Simulation summary

At the LDA level, Cu substituting for K in RbKCl2 (P4/mmm) (1 in 8) shows a substitution energy of 3.96 eV. According to revPBE, a (001) film of Rh2Al9 (about 9 Å thick, with Pt for the outermost Al) has a density of states within about 0.2 eV of the Fermi level of 0.455 states/eV per atom. According to PBEsol, gamma-titanium aluminide has a density of states within about 0.4 eV of the Fermi level of 0.890 states/eV per atom. According to MACE-MPA-0 (machine-learned potential), the (010) orthorhombic silver sulfate surface (t_film = 14.2 Å) has a surface energy of 0.21 J/m².